{"compound": "LaCrSe3 (010)", "space_group": "Pnma, orthorhombic", "system": "slab thickness = 3.9 Å", "method": "hybrid DFT (HSE06)", "ionization potential [eV]": 5.74}